DFT results

cubic vanadium(IV) carbide by PET-OMat-S (machine-learned potential) -> Voigt–Reuss–Hill shear modulus 215.1 GPa, Young's modulus (Voigt–Reuss–Hill average) 511.7 GPa, elastic tensor component C11 595.5 GPa, elastic tensor component C12 114.0 GPa, elastic tensor component C44 199.6 GPa, Poisson's ratio (Hill) 0.189 [experiment: shear modulus = 157 GPa (298 K), Young's modulus = 434 GPa (B1), Poisson's ratio = 0.22 (cubic)]
Pb₂BiNbO₆ in No. 38 by r²SCAN -> distance from Nb to its farthest first-shell neighbor 1.920 Å
BaTiO2S in Pmm2, -2.4% biaxial strain in the (010) plane, other dimensions held by GGA-PBE -> calculated band-gap energy 1.5 eV
zinc monoxide by MACE-MPA-0 (machine-learned potential) -> elastic tensor component C44 35.11 GPa, Poisson's ratio (Hill) 0.361, longitudinal acoustic velocity (polycrystalline average) 5.826 km/s, vt (polycrystal) 2.715 km/s, elastic-constant Debye temperature TD 393.1 K [experiment: C44 = 44.1 GPa (zincite, single crystal, 298 K), Poisson's ratio = 0.353 (wurtzite, Voigt average from measured single-crystal stiffnesses), longitudinal speed of sound = 6.4 km/s (zincite), transverse speed of sound = 3 km/s, Debye temperature = 416 K (wurtzite, calorimetric, low-temperature limit)]